First-principles data

1. cubic TiVFeCo in F-43m, neutral Co-on-vanadium antisite (Co_V), 32-atom simulation cell, with respect to the elemental phases: r2SCAN (remark: doubtful) defect formation energy 0.28 eV
2. (100)-oriented tetragonal BaAl₂Te₄ surface in P4/nbm, 12.7-Å-thick slab: GW (G₀W₀@PBEsol) calculated band gap Eg 3.29 eV